Crystal & Space group & System & Functional & Surface energy σ [J m-2] \\
\hline
Sc2O2S (scandium oxysulfide) & P63/mmc & (10-10) facet & DFT (r2SCAN) & 0.93 \\